NbRuBa₂O₆ (No. 225)
functional: revPBE
cell volume per atom: 13.8 Å^3/atom